Calculated properties

According to rev-vdW-DF2//r2SCAN+rVV10, CF2 adsorbed on α-cristobalite SiO2(101) with 2.4 OSiMe3 and 2.4 OH per nm² (coverage 0.61 per nm², intact) (remark: not checked against measurements; one of several forms of this termination; at best metastable, as a reacted form is lower in r2SCAN+rVV10) has a ΔE_ads (negative means binding) of -0.35 eV.

At the r2SCAN+rVV10 level, OH adsorbed on Si(100)-(2×1), with one H on each dimer atom (coverage 0.85 per nm², intact) (remark: not checked against measurements; a bond of the surface opens) shows a ΔE_ads (negative means binding) of -2.57 eV.

According to rev-vdW-DF2//r2SCAN+rVV10, SiBr4/hydroxylated m-HfO2(-111), OH density 2.3 nm⁻² terminal and 2.3 nm⁻² bridging (coverage 0.76 × 10¹⁴ cm⁻², molecular state) (remark: not checked against measurements; partly dissociated, with a bond stretched by over 18%; distant slab atoms move, so it may depend on the cell's size; at best metastable, as a reacted form is lower in r2SCAN+rVV10) has a ΔE_ads (negative means binding) of -1.25 eV.

At the HSE06-D3//r2SCAN+rVV10 level, CF4 on fluorinated α-Al2O3(0001) with 15.3 bridging F/nm² (coverage 0.73 × 10¹⁴ cm⁻², molecular state) (remark: not checked against measurements) shows a ΔE_ads (negative means binding) of -0.15 eV.

At the r2SCAN+rVV10 level, atomic F adsorbed on bare CoSi2(111), ending in a Si-Co-Si trilayer (adsorbate density 0.91 nm^-2) (remark: not checked against measurements) shows a ΔE_ads (negative means binding) of -4.95 eV and an adsorption energy referenced to half a gas-phase F2 molecule of -4.08 eV.